DFT results

DD-PBE0 on HSE06 geometries gives Ge on Zr's site next to Hf on Zr's site in monoclinic ZrO2 [P21/c] (charge -1, spin 1/2, about C1 symmetry, nucleus: Ge with 3 O at 1.84 to 1.87 Å, part of the defect and with the most spin) (remark: this charge is never the stable one) a CQ(⁷³Ge) of 30.4 MHz and a net spin within the atom's Voronoi cell of 0.480 electrons.
DD-PBE0 on HSE06 geometries gives an Ir(Ge) center in argutite (germanium dioxide) (charge 0, spin 1/2, about D2h symmetry, nucleus: Ge with 6 O at 1.86 to 1.91 Å, 3.46 Å from the atom with the most spin, mean of 4 alike) a CQ(⁷³Ge) of 17.6 MHz and a net spin within the atom's Voronoi cell of -0.001 electrons.
PBEsol on HSE06 geometries predicts that the Ge(Ga)–Mg(Ga) center in β-gallium oxide [C2/m, monoclinic] (charge +1, spin 1/2, on the Ga site with 4 O at a mean 1.84 Å and the Ga site with 6 O at a mean 2.00 Å, about C1 symmetry, nucleus: Ge with 4 O at 1.73 to 1.77 Å, part of the defect, 3.71 Å from the atom with the most spin) has a CQ(⁷³Ge) of 25.1 MHz and a net spin within the atom's Voronoi cell of 0.000 electrons.
r2SCAN on HSE06 geometries gives the Ge(Al)–N(O) center in alpha-alumina [R-3c, rhombohedral] (charge -1, spin 1/2, about C1 symmetry, nucleus: Ge with 1 N at 1.79 Å and 4 O at 1.98 to 2.21 Å, part of the defect and with the most spin) (remark: this charge is never the stable one) a CQ(⁷³Ge) of 108 MHz and a net spin within the atom's Voronoi cell of 0.425 electrons.
DD-PBE0 on HSE06 geometries gives the Ge(Si)–Cuᵢ center in quartz (silica) [P3₂21, trigonal] (charge 0, spin 1/2, about C1 symmetry, nucleus: Ge with 4 O at 1.76 to 2.09 Å and 1 Cu at 2.33 Å, part of the defect, 2.33 Å from the atom with the most spin) (remark: this charge is never the stable one) a CQ(⁷³Ge) of 45.3 MHz and a net spin within the atom's Voronoi cell of 0.282 electrons.
HSE06 gives the Ge(C)–Cᵢ center in cubic diamond (carbon) (charge -1, spin 1/2, about Cs symmetry, nucleus: Ge with 5 C at 1.80 to 2.08 Å, part of the defect, 2.43 Å from the atom with the most spin) a CQ(⁷³Ge) of 25.4 MHz, an EFG asymmetry parameter η of 0.67, a net spin within the atom's Voronoi cell of 0.003 electrons and an integrated p spin density inside the atomic PAW sphere of 0.002 electrons.
PBEsol on HSE06 geometries gives the Ge(Y)–Hf(Y) center in cubic yttrium oxide (charge -1, spin 1/2, on the Y site with 6 O at a mean 2.28 Å and the Y site with 6 O at a mean 2.28 Å, about C1 symmetry, nucleus: Ge with 2 O at 1.91 to 1.95 Å, part of the defect and with the most spin) a CQ(⁷³Ge) of 36.9 MHz and a net spin within the atom's Voronoi cell of 0.495 electrons.
PBEsol on HSE06 geometries gives the Ge(La)–Si(La) center in A-lanthanum oxide (charge -1, spin 1/2, about C1 symmetry, nucleus: Ge with 2 O at 1.91 to 1.95 Å, part of the defect and with the most spin) (remark: this charge is never the stable one) a CQ(⁷³Ge) of -40.5 MHz and a net spin within the atom's Voronoi cell of 0.458 electrons.